First-principles data

When Ga3AlAsP2Sb in Cm is calculated with DFT (PBE), the energy of mixing from Ga3AlAs3Sb and Ga3AlP3Sb in the R3m structure is 1.455 meV/atom.